| Formula | Case | Functional | Ru···O separation in the bond undergoing cleavage [Å] | Ru–O Mayer BO (bond being broken) | H···O separation in the bond undergoing cleavage [Å] | H–O Mayer BO (bond being broken) | Length of the forming Ru–O bond [Å] | Mayer bond order of the incipient Ru···O bond |
|---|---|---|---|---|---|---|---|---|
| the transition state of the gas-phase reaction Ru(acac)2(CO)2 + C6H5OH → Ru(OC6H5)(acac)(CO)2 + Hacac | singlet path; second reactant: a molecular model of a phenolic hydroxyl; surface modeled: an oxidised carbon mask, or a resist; Hacac: acetylacetone (enol), acac: acetylacetonate | ωB97X-D3(BJ) | 2.06 | 0.45 | 1.30 | 0.36 | 2.11 | 0.40 |